DFT results

δ-NbNi3 (100), film 8.4 angstroms in thickness; GGA-PBEsol; specific surface energy 2.49 J m-2
PdNi7Ge4Si4 (space group Pm), indium dopant on a germanium site (site 2 of 4), 12.5% In doping; GGA-PBE; N(E) within ~0.4 eV of E_F 0.318 states/eV per atom
L10 PtPd, with -0.5% equibiaxial strain applied parallel to (001); GGA-PBE (remark: doubtful); N(E) within ~0.4 eV of E_F 1.579 states/eV per atom
TiGeSi (space group P21/c), (010) surface, 7.3 Å film; r²SCAN; N(E) within ~0.2 eV of E_F 0.709 states/eV per atom